ZrWC [Pm] by r2SCAN+rVV10 (remark: doubtful: it includes the strain energy of another functional's geometry) -> energy relative to the Ima2 ordering -21.14 meV per atom